{"compound": "amorphous SiO2 with 4.1 OH per nm²", "system": "Mo(C6H6)2 adsorbed on a full inhibitor layer of bis(dimethylamino)dimethylsilane (bound by SiMe2(NMe2)2 + H* → SiC4H12N* + C2H7N; 2.1 per nm²), less one molecule per cell,, 1.45 nm² cell, gas at 10 Pa", "method": "transition-state theory on optB88-vdW//r2SCAN+rVV10", "remark": "not checked against measurements; a structure isn't fully relaxed; one patch of a glass that a learned potential made; the reference layer relaxed to a lower form; the slab has a lower form; with estimated vibrations", "log10(θ) at adsorption-desorption equilibrium for the intact molecule, 250 °C, reactions ignored": -4.1}